Compound  Space group  System  Method  Remark  Result
amorphous HfO2 with 6.7 OH per nm²  -  reaction HfCl4 → HfCl3* + Cl*, 1.19 nm² cell  rev-vdW-DF2//r2SCAN+rVV10  r2SCAN+rVV10 missed its lab check on barriers; one patch of a glass that a learned potential made  energy barrier with respect to the adsorbed state 0.60 eV; saddle-point energy relative to the isolated reactants -1.76 eV
hydroxylated monoclinic ZrO2(-111), with 4.5 bridging OH per nm²  -  reaction O-H* + Mo(NtBu)2(NMe2)2 → O-Mo(NtBu)2(NMe2)* + HNMe2 (Mo(NtBu)2(NMe2)2 = bis(tert-butylimido)bis(dimethylamido)molybdenum), 1.33 nm² cell, gas at 10 Pa  transition-state theory on HSE06-D3(BJ)//r2SCAN+rVV10  r2SCAN+rVV10 missed its lab check on sticking probabilities; a lower path may exist  log10 of the reactive sticking coefficient at 250 °C 0.0
reaction Ir(MeCp)(cod)* + H* → Ir(cod)* + MeCpH* on Ir(211)  -  MeCpH: 1-methylcyclopentadiene, cod: 1,5-cyclooctadiene  harmonic transition-state theory on rev-vdW-DF2  this method missed its lab check on barriers; a much lower path may exist  common logarithm of the rate constant of the forward reaction in s⁻¹ per site, at 200 °C and unit coverages -2.0; common logarithm of the rate constant of the forward reaction in s⁻¹ per site, at 300 °C and unit coverages 0.8; common logarithm of the rate constant of the forward reaction in s⁻¹ per site, at 400 °C and unit coverages 2.7; 300 °C reverse rate constant per site at unit coverages, log10(k/s⁻¹) -10.1
amorphous InGaZnO4  -  In atom (bonded to 5 O; 3.82 Å from the defect) at interstitial H (charge +1; as a hydroxyl; nearest metals In at 2.5 Å, In at 2.7 Å, In at 2.7 Å, Ga at 2.7 Å and Ga at 2.8 Å)  LAK on r2SCAN geometries  such values missed their lab check, which had only other elements; a learned potential made the glass  nuclear quadrupole interaction constant C_Q(¹¹⁵In) 244 MHz
product complex of the gas-phase protolysis Rh(MeCp)(chd) + HCl → Rh(chd)Cl + MeCpH  -  singlet; MeCpH: 1-methylcyclopentadiene, chd: 1,3-cyclohexadiene  ωB97X-D3(BJ)  -  Rh-C bond length (bond that breaks during the reaction) 2.14 angstrom; Mayer bond order (MBO) of the Rh–C bond cleaved during the reaction 2.03; H-Cl bond length (bond that breaks during the reaction) 2.49 angstrom; Mayer bond order (MBO) of the H–Cl bond cleaved during the reaction 0.02; separation of the rhodium and chlorine atoms between which the reaction forms a bond 2.41 angstrom; Rh-Cl Mayer bond order (bond formed by the reaction) 0.72
a-Si₃N₄ with an areal density of 4.3 per nm² for NH₂ and 4.3 per nm² for NH  -  reaction [C5H7O2]* + Hf(OtBu)4 → OtBu* + [C5H7O2]Hf(OtBu)3 (Hf(OtBu)4 = tetrakis(tert-butoxo)hafnium) at a full inhibitor layer of acetylacetone (enol) (bound by Hacac + NH2* → C5H7O2* + NH3; 3.4 per nm²), 1.16 nm² surface unit cell  HSE06-D3(BJ)//r2SCAN+rVV10  not checked against measurements; from a constrained structure, not a true saddle; its edge-sharing tetrahedra may be unusually reactive; one patch of a glass that a learned potential made; the slab has a lower form  saddle-point energy relative to the isolated reactants 6.54 eV
ferroelectric LiTaO₃  R3c, rhombohedral  substitutional tungsten on the tantalum site (WTa)  r2SCAN meta-GGA  -  QTAIM charge of the W atom with the defect in the +1 charge state 3.18 e; QTAIM charge of the W atom with the defect in the 0 charge state 2.89 e; QTAIM charge of the W atom with the defect in the -1 charge state 2.59 e; QTAIM charge of the W atom with the defect in the -2 charge state 2.33 e
Cu adatom at a close-packed step on Cu(100) with Si at alternate step-edge sites  -  -  transition-state theory on r2SCAN+rVV10  this method missed its lab check on barriers; the added element's arrangement is assumed  per-path rate constant for adatom hopping on the terrace at 25 °C 69 s⁻¹; per-path rate constant for adatom hopping on the terrace at 100 °C 9800 s⁻¹; per-path rate constant for adatom hopping on the terrace at 250 °C 2.8e+06 s⁻¹; per-path rate constant for adatom hopping on the terrace at 400 °C 6.5e+07 s⁻¹
otherwise H-passivated Si(001)-2×1 surface  -  reaction Ge2H6(g) → GeH3* + GeH3* (dissociative adsorption; GeH3 goes to the Si atom and GeH3 to the P atom) at the two atoms of one dimer (bare Si and bare P), surface cell area 2.36 nm²  HSE06-D3(BJ)//r2SCAN+rVV10  not checked against measurements  adsorption energy of the reactant before it reacts (negative values mean binding) -0.63 eV
Cl atom transfer from adsorbed SiCl₂CH₃ to the Si-terminated NbSi₂(101̄2) surface, leaving SiClCH₃*  -  -  harmonic transition-state theory on optB88-vdW//rev-vdW-DF2  the same calculation in rev-vdW-DF2 missed its lab check on barriers  200 °C forward rate constant, log10(k/s⁻¹) 9.8; 300 °C forward rate constant, log10(k/s⁻¹) 10.3; 400 °C forward rate constant, log10(k/s⁻¹) 10.6; 300 °C reverse rate constant per site at unit coverages, log10(k/s⁻¹) 7.7
electron-induced heterolytic dissociation NbCl₅(OH₂) → NbCl₅⁻ + H₂O⁺ in the gas phase  -  -  B2GP-PLYP-D3(BJ)//ωB97X-D3(BJ)  not checked against measurements  thermochemical onset at 0 K 10.04 eV
Ti(NMe2)4 adsorbed on Si(100)-(2×1), with one H on each dimer atom  -  adsorbed without dissociation, 0.85/nm²  r2SCAN+rVV10  -  surface preparation energy (distortion to the adsorption geometry) 0.01 eV; deformation energy of the adsorbate 0.02 eV; E_int between the deformed adsorbate and surface -0.64 eV; nonlocal vdW term of the adsorption energy -0.49 eV
gaseous IrOCl3  -  name: trichlorooxoiridium  ωB97X-D3(BJ)  -  net atomic charge of iridium in the Hirshfeld scheme 0.51 e; net atomic charge of oxygen in the Hirshfeld scheme -0.18 e; Hirshfeld charge q(Cl) per atom -0.11 e
the gas-phase reaction ZnMe2(C2H4) → ZnMe2 + C2H4  -  -  ωB97M-V//PBE0-D3(BJ)  not checked against measurements; a ligand is only loosely held  bond dissociation enthalpy (BDE) at 298 K 7.5 kJ/mol; reaction free energy at 298 K and 1 bar -21 kJ/mol; reaction free energy at 500 K and 1 bar -43 kJ/mol; reaction free energy at 700 K and 1 bar -66 kJ/mol
the product complex of the gas-phase ligand exchange RhCl(PF3)2 + Al(CH3)3 → Rh(CH3)(PF3)2 + Al(CH3)2Cl  -  singlet  ωB97X-D3(BJ)  -  ΔS(298 K, 1 bar) relative to separated reactants -197.8 J/(mol K); Rh–Al bond length (additional bond between the reactants) 2.33 angstrom; Rh-Al Mayer bond order (extra bond between the reactants) 0.68; Rh–C bond length (additional bond between the reactants) 2.22 angstrom; Rh-C Mayer bond order (extra bond between the reactants) 0.59; total Hirshfeld charge of the reactant 1 fragment -0.01 e
surface reaction P2* → 2 P* over the Si-terminated (101̄2) plane of TaSi₂  -  -  optB88-vdW//rev-vdW-DF2  the same calculation in rev-vdW-DF2 missed its lab check; the surface itself rearranges  forward activation barrier from the adsorbed reactant 0.59 eV